Relaxed structures from a DFT study of the reaction H2(g) + Cl* → H* + HCl(g) (exchange with a surface group; the molecule's H atom bonds to the surface group's Cl atom, and the rest of the molecule stays on the surface) at a surface In atom on otherwise clean InP(111)A-2×2

They can include metastable forms and reference structures, such as a clean host or a free molecule. Learned potentials proposed many of the starting structures, and made any amorphous part.

A slab (ClH12In45P48), relaxed in r2SCAN+rVV10 with the first 33 atoms held:
106
Lattice="14.4172 0 0 7.2086 12.4857 0 0 0 27.5" pbc="T T F"
H 7.209 0 6
H 3.604 2.081 6
H 10.813 2.081 6
H 14.417 4.162 6
H 3.604 6.243 6
H 10.813 6.243 6
H 7.209 8.324 6
H 10.813 10.405 6
H 18.022 10.405 6
P 0 0 7.43
P 7.209 0 7.43
P 3.604 2.081 7.43
P 10.813 2.081 7.43
P 7.209 4.162 7.43
P 14.417 4.162 7.43
P 3.604 6.243 7.43
P 10.813 6.243 7.43
P 7.209 8.324 7.43
P 14.417 8.324 7.43
P 10.813 10.405 7.43
P 18.022 10.405 7.43
In 2.403 0 8.28
In 9.611 0 8.28
In 6.007 2.081 8.28
In 13.216 2.081 8.28
In 2.403 4.162 8.28
In 9.611 4.162 8.28
In 6.007 6.243 8.28
In 13.216 6.243 8.28
In 9.611 8.324 8.28
In 16.82 8.324 8.28
In 6.007 10.405 8.28
In 13.216 10.405 8.28
P 2.457 0 10.836
P 9.611 0 10.799
P 5.968 2.032 10.832
P 13.187 2.132 10.835
P 9.67 4.163 10.835
P 16.818 4.163 10.8
P 13.193 6.202 10.83
P 5.979 6.29 10.837
P 9.611 8.325 10.801
P 16.878 8.322 10.835
P 5.985 10.346 10.831
P 13.189 10.457 10.835
In 1.19 2.062 11.637
In 8.388 2.102 11.614
In 4.824 4.163 11.638
In 8.399 6.223 11.634
In 15.61 6.262 11.642
In 12.036 8.327 11.631
In 8.401 10.424 11.644
In 15.609 10.383 11.633
In 19.252 12.476 11.614
In 12.023 4.175 11.802
In 4.805 8.321 11.815
In 12.011 12.484 11.814
P 8.394 2.07 14.171
P 15.621 2.096 14.191
P 4.786 4.161 14.196
P 15.61 6.211 14.193
P 8.416 6.255 14.194
P 12.004 8.329 14.186
P 8.41 10.405 14.2
P 15.627 10.406 14.191
P 19.225 12.459 14.168
P 4.802 -0.001 14.339
P 12.027 4.187 14.326
P 4.807 8.315 14.339
In 14.417 0.021 15.034
In 10.807 2.05 14.971
In 7.202 4.167 15.004
In 14.42 8.31 15.006
In 3.575 2.112 15.142
In 17.984 6.206 15.137
In 10.793 6.292 15.139
In 7.253 8.329 15.14
In 10.79 10.367 15.141
In 18.004 10.43 15.137
In 14.456 12.477 15.123
In 14.451 4.138 15.191
P 10.907 2.172 17.523
P 7.135 4.162 17.618
P 14.415 8.312 17.608
P 7.234 12.455 17.612
P 7.508 0.006 17.709
P 3.435 2.33 17.728
P 14.762 4.194 17.728
P 17.855 5.992 17.725
P 10.682 6.575 17.718
P 7.525 8.307 17.725
P 10.691 10.137 17.725
P 17.9 10.657 17.72
In 5.883 1.89 17.806
In 13.13 6.056 17.838
In 5.884 6.436 17.8
In 16.987 8.333 17.804
In 5.946 10.241 17.833
In 13.151 10.543 17.797
In 9.797 12.462 17.821
In 9.65 4.322 17.868
H 10.125 1.119 18.058
In 13.361 2.191 18.357
H 10.26 3.624 20.64
Cl 12.998 2.068 20.727
H 9.653 4.056 20.712

A slab (ClH12In45P48), relaxed in r2SCAN+rVV10 with the first 33 atoms held:
106
Lattice="14.4172 0 0 7.2086 12.4857 0 0 0 27.5" pbc="T T F"
H 7.209 0 6
H 3.604 2.081 6
H 10.813 2.081 6
H 14.417 4.162 6
H 3.604 6.243 6
H 10.813 6.243 6
H 7.209 8.324 6
H 10.813 10.405 6
H 18.022 10.405 6
P 0 0 7.43
P 7.209 0 7.43
P 3.604 2.081 7.43
P 10.813 2.081 7.43
P 7.209 4.162 7.43
P 14.417 4.162 7.43
P 3.604 6.243 7.43
P 10.813 6.243 7.43
P 7.209 8.324 7.43
P 14.417 8.324 7.43
P 10.813 10.405 7.43
P 18.022 10.405 7.43
In 2.403 0 8.28
In 9.611 0 8.28
In 6.007 2.081 8.28
In 13.216 2.081 8.28
In 2.403 4.162 8.28
In 9.611 4.162 8.28
In 6.007 6.243 8.28
In 13.216 6.243 8.28
In 9.611 8.324 8.28
In 16.82 8.324 8.28
In 6.007 10.405 8.28
In 13.216 10.405 8.28
P 5.969 2.033 10.832
P 13.186 2.132 10.836
P 9.67 4.162 10.835
P 16.818 4.162 10.8
P 13.191 6.202 10.831
P 5.98 6.291 10.836
P 9.613 8.324 10.799
P 16.879 8.326 10.836
P 5.982 10.349 10.833
P 13.185 10.454 10.835
P 9.667 12.484 10.836
P 16.82 12.484 10.799
In 1.19 2.061 11.632
In 8.39 2.1 11.615
In 4.824 4.164 11.64
In 8.401 6.225 11.635
In 15.61 6.264 11.632
In 12.035 8.325 11.642
In 8.401 10.421 11.636
In 15.605 10.385 11.634
In 19.249 12.479 11.62
In 12.02 4.174 11.804
In 4.807 8.32 11.815
In 12.013 12.484 11.814
P 1.21 2.091 14.191
P 8.39 2.067 14.17
P 4.799 4.164 14.193
P 15.631 6.239 14.187
P 8.423 6.254 14.188
P 11.99 8.3 14.193
P 8.418 10.384 14.194
P 15.616 10.413 14.192
P 19.217 12.472 14.179
P 12.029 4.186 14.33
P 4.808 8.32 14.34
P 12.008 12.482 14.338
In 10.789 2.067 14.993
In 7.221 4.172 15.015
In 14.402 8.319 15.007
In 7.217 12.479 14.997
In 3.588 2.12 15.138
In 14.472 4.169 15.131
In 3.586 6.205 15.147
In 7.251 8.312 15.147
In 10.8 10.354 15.137
In 17.994 10.433 15.124
In 14.449 12.483 15.139
In 10.774 6.26 15.193
P 10.847 2.218 17.56
P 7.16 4.164 17.58
P 14.406 8.316 17.608
P 7.245 12.418 17.612
P 7.488 0.02 17.722
P 3.431 2.345 17.723
P 14.777 4.215 17.715
P 17.849 6.006 17.73
P 10.67 6.554 17.731
P 7.51 8.3 17.73
P 10.676 10.134 17.724
P 17.877 10.667 17.711
In 5.895 1.944 17.83
In 13.346 2.193 17.84
In 13.099 6.073 17.835
In 5.897 6.385 17.842
In 16.972 8.337 17.8
In 5.904 10.197 17.804
In 13.138 10.552 17.804
In 9.839 12.475 17.798
H 10.335 1 18.074
In 9.607 4.354 18.363
Cl 9.486 4.066 20.739
H 6.733 5.707 20.688
H 6.075 6.035 20.818

A slab (ClH12In45P48), relaxed in r2SCAN+rVV10 with the first 33 atoms held:
106
Lattice="14.4172 0 0 7.2086 12.4857 0 0 0 27.5" pbc="T T F"
H 7.209 0 6
H 3.604 2.081 6
H 10.813 2.081 6
H 14.417 4.162 6
H 3.604 6.243 6
H 10.813 6.243 6
H 7.209 8.324 6
H 10.813 10.405 6
H 18.022 10.405 6
P 0 0 7.43
P 7.209 0 7.43
P 3.604 2.081 7.43
P 10.813 2.081 7.43
P 7.209 4.162 7.43
P 14.417 4.162 7.43
P 3.604 6.243 7.43
P 10.813 6.243 7.43
P 7.209 8.324 7.43
P 14.417 8.324 7.43
P 10.813 10.405 7.43
P 18.022 10.405 7.43
In 2.403 0 8.28
In 9.611 0 8.28
In 6.007 2.081 8.28
In 13.216 2.081 8.28
In 2.403 4.162 8.28
In 9.611 4.162 8.28
In 6.007 6.243 8.28
In 13.216 6.243 8.28
In 9.611 8.324 8.28
In 16.82 8.324 8.28
In 6.007 10.405 8.28
In 13.216 10.405 8.28
P 2.46 -0.001 10.836
P 5.97 2.031 10.832
P 13.187 2.13 10.835
P 2.403 4.161 10.801
P 9.671 4.161 10.835
P 13.193 6.2 10.831
P 5.98 6.288 10.835
P 9.614 8.321 10.799
P 16.88 8.326 10.835
P 5.984 10.347 10.832
P 13.186 10.453 10.835
P 16.821 12.484 10.8
In 1.19 2.061 11.632
In 8.39 2.1 11.618
In 4.826 4.162 11.641
In 8.401 6.222 11.634
In 15.611 6.263 11.631
In 12.037 8.324 11.639
In 8.403 10.42 11.635
In 15.606 10.385 11.633
In 19.252 12.477 11.618
In 12.021 4.172 11.804
In 4.808 8.319 11.813
In 12.014 12.483 11.814
P 1.212 2.091 14.191
P 8.389 2.067 14.174
P 4.804 4.161 14.197
P 15.63 6.238 14.187
P 8.424 6.251 14.188
P 11.992 8.299 14.19
P 8.42 10.385 14.193
P 15.617 10.412 14.191
P 19.22 12.469 14.177
P 12.031 4.182 14.328
P 4.808 8.319 14.337
P 12.008 12.481 14.338
In 10.79 2.062 14.988
In 7.225 4.172 15.028
In 14.403 8.319 15.008
In 7.218 12.48 14.999
In 3.59 2.119 15.14
In 14.473 4.168 15.133
In 3.585 6.202 15.143
In 7.251 8.312 15.138
In 10.801 10.352 15.136
In 17.996 10.432 15.124
In 14.448 12.48 15.14
In 10.778 6.258 15.188
P 10.846 2.218 17.553
P 7.165 4.167 17.601
P 14.407 8.317 17.611
P 7.245 12.42 17.614
P 7.487 0.019 17.723
P 3.432 2.344 17.724
P 14.776 4.215 17.717
P 17.852 6.006 17.726
P 10.671 6.557 17.723
P 7.513 8.3 17.723
P 10.675 10.133 17.723
P 17.88 10.666 17.71
In 5.896 1.944 17.834
In 13.343 2.195 17.843
In 13.1 6.076 17.84
In 5.898 6.389 17.824
In 16.972 8.337 17.799
In 5.907 10.197 17.806
In 13.137 10.552 17.812
In 9.838 12.474 17.803
H 10.335 1.005 18.076
In 9.62 4.356 18.376
H 9.741 8.341 20.332
Cl 9.587 4.037 20.746
H 9.687 8.203 21.062

A slab (H11In45P48), relaxed in r2SCAN+rVV10 with the first 33 atoms held:
104
Lattice="14.4172 0 0 7.2086 12.4857 0 0 0 27.5" pbc="T T F"
H 7.209 0 6
H 3.604 2.081 6
H 10.813 2.081 6
H 14.417 4.162 6
H 3.604 6.243 6
H 10.813 6.243 6
H 7.209 8.324 6
H 10.813 10.405 6
H 18.022 10.405 6
P 0 0 7.43
P 7.209 0 7.43
P 3.604 2.081 7.43
P 10.813 2.081 7.43
P 7.209 4.162 7.43
P 14.417 4.162 7.43
P 3.604 6.243 7.43
P 10.813 6.243 7.43
P 7.209 8.324 7.43
P 14.417 8.324 7.43
P 10.813 10.405 7.43
P 18.022 10.405 7.43
In 2.403 0 8.28
In 9.611 0 8.28
In 6.007 2.081 8.28
In 13.216 2.081 8.28
In 2.403 4.162 8.28
In 9.611 4.162 8.28
In 6.007 6.243 8.28
In 13.216 6.243 8.28
In 9.611 8.324 8.28
In 16.82 8.324 8.28
In 6.007 10.405 8.28
In 13.216 10.405 8.28
P 2.46 -0.001 10.836
P 9.607 0.001 10.801
P 5.967 2.037 10.833
P 13.187 2.134 10.834
P 2.406 4.164 10.8
P 9.67 4.162 10.835
P 13.187 6.205 10.83
P 5.979 6.297 10.837
P 9.609 8.327 10.799
P 16.877 8.329 10.836
P 20.395 10.357 10.833
P 13.181 10.453 10.836
In 12.036 0.001 11.621
In 1.191 2.063 11.628
In 8.386 2.103 11.618
In 4.83 4.169 11.646
In 8.4 6.225 11.633
In 15.607 6.263 11.625
In 12.03 8.326 11.65
In 8.397 10.424 11.633
In 15.599 10.386 11.634
In 4.807 0 11.815
In 12.021 4.175 11.801
In 19.222 8.326 11.814
P 1.208 2.095 14.186
P 8.396 2.073 14.173
P 4.808 4.164 14.2
P 15.627 6.245 14.179
P 8.42 6.253 14.188
P 11.981 8.29 14.201
P 8.419 10.389 14.192
P 15.611 10.417 14.191
P 19.212 12.479 14.18
P 4.801 -0.001 14.339
P 12.029 4.19 14.324
P 4.811 8.324 14.34
In 10.791 2.077 15.007
In 7.231 4.173 15.039
In 14.396 8.322 15.003
In 7.215 12.483 14.991
In 7.244 0.007 15.14
In 3.584 2.121 15.133
In 14.47 4.175 15.124
In 17.998 6.207 15.131
In 7.258 8.316 15.143
In 10.801 10.354 15.132
In 17.992 10.435 15.116
In 10.762 6.247 15.211
P 10.84 2.237 17.568
P 7.186 4.173 17.606
P 14.401 8.32 17.603
P 7.244 12.423 17.607
P 7.479 0.031 17.723
P 3.424 2.346 17.718
P 14.78 4.221 17.707
P 17.846 6.01 17.718
P 10.657 6.513 17.744
P 7.502 8.3 17.729
P 10.673 10.133 17.718
P 17.873 10.668 17.707
In 5.891 1.965 17.815
In 13.342 2.201 17.814
In 13.09 6.073 17.824
In 5.891 6.381 17.808
In 16.97 8.34 17.789
In 5.901 10.202 17.793
In 13.136 10.556 17.793
In 9.838 12.475 17.786
H 10.384 0.983 18.046
In 9.612 4.336 18.546
H 9.534 4.1 20.266
